First-principles data

Crystal & Space group & System & Theory & Remark & Electron barrier height Φ$_e$ from Si at the most stable surface calculated with HSE06 [eV] \\
\hline
Cs$_3$K(TeO$_3$)$_2$(01-11) & #147 & against: Si & band alignment (HSE06, as a correction to r2SCAN+rVV10) & about 0.6 eV less on a face of like energy & 4.19 \\